Calculated properties

1. amorphous Al2O3 with 7.2 OH per nm², surface Al atom (bonded to 5 O, and to O of the adsorbate; 2.0 Å below the adsorbate-free surface's top heavy atom) beside intact adsorbed BuOH, coverage 0.90 per nm²: r²SCAN on r²SCAN+rVV10 geometries (remark: one small patch, and a learned potential made the glass; the surface is metastable, as it has a lower form) ground-state partial charge on Al from Bader analysis 2.52 e, atoms-in-molecules (AIM) charge on Al with the core vacancy present and its charge counted 2.97 e